Calculated properties

α-cristobalite SiO2(101) with 4.9 single silanols per nm², band of the O-H stretch of OH bonded to Hf and Si (one mode per cell) at the reacting site after the step O-HfBr3* + H2O → O-HfBr2(OH)* + HBr (earlier: HfBr4 binds at O-H and loses Br as HBr), 1.6 nm² cell by r2SCAN+rVV10 (remark: the product may have lower forms) -> average length of the stretching bonds 0.966 angstrom, interatomic force constant along the bond axis, from the Cartesian Hessian 47.6 eV/Å²